{"formula": "a Ga dangling bond (backed by three N) near the interface of SiO2 on the polar faces of Al0.25Ga0.75N", "case": "0.6 Å into the Al0.25Ga0.75N from interface 1, the metal face, (0001), of Al0.25Ga0.75N against SiO2, total charge 0, reaction: among the atoms of Ga• + H2S, a step that breaks Ga-O and S-H and forms Al-S, Ga-O and O-H", "xc": "HISS", "remark": "one path at one site in one model; not checked against measurements", "energy of the initial state with respect to the neutral dangling bond plus free H₂S [eV]": -0.41, "EFS − E(DB⁰) − E(H₂S, gas) [eV]": -0.49}